When a Si dangling bond (backed by three Si) near the interface of SiO2 on Si(001) (model 3) (0.8 Å into the Si from interface 2, total charge 0, reaction: Si• + H2O → Si-OH + H) is calculated with r2SCAN+rVV10 (remark: one path at one site in one model; the bonds that change differ from those named; the released atom ends up bonded, not free; an end point may not be fully relaxed; the path dips below its end; the reactants have a lower arrangement; the products have a lower arrangement; not checked against measurements), the reaction energy ΔE_r (E_FS − E_IS) is 0.06 eV.